Computed values

## amorphous indium-gallium oxide (3:1 In:Ga), In atom (bonded to 6 O; to 7 O without the defect; 2.56 Å from the defect) at an O vacancy (charge +2; the missing O was bonded to 3 In and 1 Ga; nearest metals In at 2.1 Å, In at 2.2 Å, In at 2.6 Å, Ga at 2.6 Å and In at 3.6 Å)
r2SCAN meta-GGA results
remark: not checked against measurements; a learned potential made the glass; without the cell's charged background, about 0.2 eV higher per unit of positive charge; with the core hole its sign may differ
initial-state In 1s core-level binding energy shift relative to the In average in the defect-free film: -0.14 eV
In 1s binding energy shift without final-state effects, relative to the same atom in the absence of the defect: -0.28 eV

## amorphous oxide with a metal composition of In:Ga:Zn = 3:1:1, In atom (bonded to 5 O; to 6 O without the defect; 2.60 Å from the defect) at an O vacancy holding one H (charge +1; as H on metal; the missing O was bonded to 2 In and 1 Ga; nearest metals Ga at 1.8 Å, In at 2.1 Å, In at 2.6 Å, In at 3.2 Å and In at 3.7 Å)
r2SCAN meta-GGA results
remark: not checked against measurements; a learned potential made the glass; without the cell's charged background, about 0.2 eV higher per unit of positive charge; with the core hole its sign may differ
initial-state In 1s core-level binding energy shift relative to the In average in the defect-free film: 0.51 eV
In 1s binding energy shift without final-state effects, relative to the same atom in the absence of the defect: 0.21 eV

## amorphous indium-gallium oxide (2:1 In:Ga), In atom (bonded to 5 O; to 6 O without the defect; 2.53 Å from the defect) at an O vacancy (charge +2; the missing O was bonded to 2 In and 1 Ga; nearest metals Ga at 1.9 Å, In at 2.5 Å, In at 2.8 Å, In at 3.2 Å and In at 3.6 Å)
r2SCAN meta-GGA results
remark: not checked against measurements; a learned potential made the glass; includes a lasting rearrangement of the glass; without the cell's charged background, about 0.2 eV higher per unit of positive charge; with the core hole its sign may differ
initial-state In 1s core-level binding energy shift relative to the In average in the defect-free film: 0.28 eV
In 1s binding energy shift without final-state effects, relative to the same atom in the absence of the defect: 0.33 eV

## amorphous indium-zinc oxide (2:1 In:Zn), In atom (bonded to 5 O; 3.43 Å from the defect) at an O vacancy (charge +2; the missing O was bonded to 3 In; nearest metals In at 2.4 Å, In at 2.5 Å, Zn at 2.8 Å, In at 3.2 Å and In at 3.4 Å)
r2SCAN meta-GGA results
remark: not checked against measurements; a learned potential made the glass; without the cell's charged background, about 0.2 eV higher per unit of positive charge; with the core hole its sign may differ
initial-state In 1s core-level binding energy shift relative to the In average in the defect-free film: -0.03 eV
In 1s binding energy shift without final-state effects, relative to the same atom in the absence of the defect: 0.09 eV

## amorphous In-Zn oxide (In:Zn = 5:1), In atom (bonded to 5 O and 1 H; to 5 O without the defect; 2.24 Å from the defect) at an O vacancy holding one H (charge +1; as H on metal; the missing O was bonded to 3 In; nearest metals In at 2.0 Å, In at 2.0 Å, In at 2.2 Å, Zn at 3.3 Å and In at 3.6 Å)
r2SCAN meta-GGA results
remark: not checked against measurements; a learned potential made the glass; without the cell's charged background, about 0.2 eV higher per unit of positive charge; with the core hole its sign may differ
initial-state In 1s core-level binding energy shift relative to the In average in the defect-free film: 0.93 eV
In 1s binding energy shift without final-state effects, relative to the same atom in the absence of the defect: 0.71 eV

## amorphous oxide with a metal composition of In:Ga:Zn = 10:1:1, In atom (bonded to 6 O; to 5 O without the defect; 3.32 Å from the defect) at an O vacancy holding one H (charge -1; as H on metal; the missing O was bonded to 2 In and 1 Ga; nearest metals In at 1.6 Å, In at 2.1 Å, Ga at 2.4 Å, Zn at 3.6 Å and In at 3.9 Å)
r2SCAN meta-GGA results
remark: not checked against measurements; a learned potential made the glass; it may ionize in a larger cell; metals trap two of the electrons, and in HSE06 such forms are almost never as stable as charge +1; without the cell's charged background, about 0.2 eV higher per unit of positive charge; with the core hole its sign may differ
initial-state In 1s core-level binding energy shift relative to the In average in the defect-free film: -0.01 eV
In 1s binding energy shift without final-state effects, relative to the same atom in the absence of the defect: -0.02 eV

## amorphous oxide with a metal composition of In:Ga:Zn = 1:1:4, In atom (bonded to 5 O; to 6 O without the defect; 3.01 Å from the defect) at an O vacancy holding one H (charge +1; as H on metal; the missing O was bonded to 2 In and 2 Zn; nearest metals In at 1.9 Å, Zn at 2.0 Å, Zn at 2.2 Å, In at 3.0 Å and Ga at 3.0 Å)
r2SCAN meta-GGA results
remark: not checked against measurements; a learned potential made the glass; without the cell's charged background, about 0.2 eV higher per unit of positive charge; with the core hole its sign may differ
initial-state In 1s core-level binding energy shift relative to the In average in the defect-free film: 0.31 eV
In 1s binding energy shift without final-state effects, relative to the same atom in the absence of the defect: 0.51 eV

## amorphous oxide with a metal composition of In:Ga:Zn = 3:2:1, In atom (neighbours O at 2.10, 2.15, 2.15, 2.17, 2.36 and 2.36 Å; nearest metal Ga at 3.00 Å), quenched sample no. 8, free of defects
r2SCAN meta-GGA results
remark: not checked against measurements; a learned potential made the glass
initial-state In 1s core-level binding energy shift relative to the In average in the defect-free film: 0.10 eV